Crystal, Space group, Case, Theory, Remark, Surface energy [J/m²]
PdPtSe2(001) surface, "P42/m, #84", -, r2SCAN+rVV10, -, 0.99
SrPb2S3(130) surface, "Immm, #71", -, r2SCAN+rVV10, -, 0.44
Cu2NS4(120) surface, "Pca21, #29", -, r2SCAN+rVV10, perhaps lowered by a distortion, 0.52
Mg32TeSe25S6, P-6m2, (10-10) surface, r2SCAN meta-GGA, -, 0.63